According to HSE06 + SOC, LaMg3Sb3 (space group R-3, no. 148) has an intrinsic carrier concentration n_i at T = 600 K of 5.9e+15 cm^-3 and an intrinsic carrier concentration n_i at T = 900 K of 2.7e+17 cm^-3.